{"compound": "Ge5Te6", "space_group": "R-3m, no. 166", "method": "rev-vdW-DF2", "volume [Å³ per atom]": 27.3}
{"compound": "La2CrAlO6", "space_group": "P4/mmm", "method": "CHGNet 0.3.0 (machine-learned potential)", "remark": "not the ground state", "volume [Å³ per atom]": 11.6}
{"compound": "Sn3CuAu2", "space_group": "R-3c, no. 167", "method": "SevenNet-l3i5 (machine-learned potential)", "volume [Å³ per atom]": 22.4}
{"compound": "Cu3BS4", "space_group": "I-42m", "method": "BEEF-vdW", "volume [Å³ per atom]": 16.4}